Computed values

Within r2SCAN+rVV10, BaAsSe2 (C2) is found to have a compression modulus of 32 GPa.
BaPt$_2$Al$_3$ (Cmcm, No. 63) was studied in r2SCAN, where its compression modulus equals 106 GPa.